crystal & symmetry & case & theory & result \\
\hline
ScGaHfO$_{5}$ & #36 & - & r2SCAN & magnetic moment 0.00 μB/atom \\
Nb$_{2}$Mn & #139 & (213) facet, spin-unpolarized & r2SCAN & E$_{surf}$ 2.78 J m⁻² \\
Pd$_{3}$AgGe & #14 & - & r2SCAN & formation energy per atom -0.34 eV/atom \\
Ti$_{9}$Fe$_{2}$Ru$_{18}$B$_{8}$ & #127 & - & r2SCAN & density 8.90 g cm⁻³; E$_{compound}$ − E$_{competing}$ phases 2 meV/atom; cohesive energy E$_{c}$ 6.40 eV/atom; D(E$_{F}$) 0.28 per eV per atom \\